At the HSE06-D3(BJ)//r²SCAN+rVV10 level, the etch step F2(g) → 2 F (together on a further Si), with the surface's Ge-Si and Si-F parted (the first reaction of F2 near the Ge-Si back bond of (*Si)GeF3; once the site has reacted with 2 F2) on Si0.5Ge0.5(100)-(2×1), with one F on each dimer atom (at a site where one Si atom starts bonded to Si at 2.35, Si at 2.37, Si at 2.37, Ge at 2.38 Å, 1.22 nm² cell) (remark: not checked against measurements; one random arrangement of the alloy) shows an adsorption energy before reaction (negative if bound) of -0.05 eV and a reaction energy (from the separated reactants to the product) of -6.62 eV.
At the HSE06-D3(BJ)//r²SCAN+rVV10 level, the etch step (*O)SiF3 + CHF3(g) → *OCHF2 + SiF4(g) (CHF3 breaking the last Si-O back bond; once the site has reacted with 2 HF) on low-cristobalite SiO<sub>2</sub>(101) carrying 4.9 single silanol (≡Si–OH) sites per nm² (supercell cross-section 1.63 nm²) (remark: not checked against measurements) shows an adsorption energy before reaction (negative if bound) of -0.30 eV, a reaction energy (from the separated reactants to the separated products) of 0.06 eV, a reaction energy (from the separated reactants to the separated products, at the best site found) of 0.01 eV, a reaction energy (from the separated reactants to the adsorbed products, before desorption) of -0.34 eV and a desorption energy of the gaseous product of 0.40 eV.
According to rev-vdW-DF2//r²SCAN+rVV10, the reaction SiH4(g) + H* → SiH3* + H2(g) (exchange with a surface group; the molecule's Si atom gives one of its own H atoms to the leaving group, and takes the surface's) at a surface Si atom at a step's edge on Si(001)-(2×1):H with non-rebonded SB steps (periodic surface cell, 4.73 nm²) (remark: not checked against measurements) has an adsorption energy before reaction (negative if bound) of -0.19 eV, a reaction energy (from the separated reactants to the separated products) of -0.04 eV, a reaction energy (from the separated reactants to the adsorbed products, before desorption) of -0.08 eV and a desorption energy of the gaseous product of 0.04 eV.
According to RPBE//r²SCAN+rVV10, the etch step (*N)2(*NH)Ge(NH2) + HF(g) → (*N)2(*NH)GeF + NH3(g) (HF replacing NH2; Ge in place of the reacting Si atom) on (0001) surface of β-Si<sub>3</sub>N<sub>4</sub> terminated by NH<sub>2</sub> (6.0 nm⁻²) and NH (6.0 nm⁻²) (supercell cross-section 1.50 nm²) (remark: not checked against measurements) has an adsorption energy before reaction (negative if bound) of -0.52 eV, a reaction energy (from the separated reactants to the separated products) of -0.80 eV, a reaction energy (from the separated reactants to the adsorbed products, before desorption) of -0.86 eV and a desorption energy of the gaseous product of 0.06 eV.
According to RPBE//r²SCAN+rVV10, the reaction SiH3CH3(g) → SiH3* + CH3* (dissociative adsorption) at the two atoms of one dimer (bare Ge and bare Ge) on hydrogen-passivated (2×1) reconstruction of the germanium (001) surface, outside the reaction site (periodic surface cell, 2.56 nm²) (remark: not checked against measurements) has an adsorption energy before reaction (negative if bound) of 0.17 eV and a reaction energy (from the separated reactants to the product) of -0.78 eV.
At the rev-vdW-DF2//r²SCAN+rVV10 level, the reaction O-H* + RuCp2 → O-Ru(C5H5)* + CpH (first ligand exchange) on hydroxylated monoclinic HfO2(-111), with 2.3 terminal OH and 2.3 bridging OH per nm² (1.31 nm² cell) (remark: not checked against measurements; the reference surface relaxed to a lower form) shows an adsorption energy before reaction (negative if bound) of -0.64 eV, a reaction energy (from the separated reactants to the separated products) of 2.11 eV, a reaction energy (from the separated reactants to the separated products, at the best site found) of 0.91 eV, a reaction energy (from the separated reactants to the adsorbed products, before desorption) of 0.70 eV and a desorption energy of the gaseous product of 1.41 eV.